At the r²SCAN level, a Ge dangling-bond site (backing atoms Ge, Ge, O) with incorporated fluorine in the vicinity of the interface of Al₂O₃ with (001)-oriented Ge (0.8 Å into the Ge from interface 1, the upper (001) face of Ge against Al2O3) (remark: one site in one model; the site was built around H, so may be tight; a lower structure may be missing; the passivant also bonds to other atoms; not checked against measurements) shows an Eb (positive if bound) vs. F_i at a depth of 7.1 Å in Ge, at EF = Ev(Ge) of 2.28 eV, a binding energy relative to interstitial F at a depth of 7.1 Å in the Ge (positive if bound) with the Fermi level at Ge midgap of 2.02 eV and an energy gained on trapping F from an interstitial site 7.1 Å deep in the Ge with EF at the bottom of the Ge conduction band of 1.75 eV.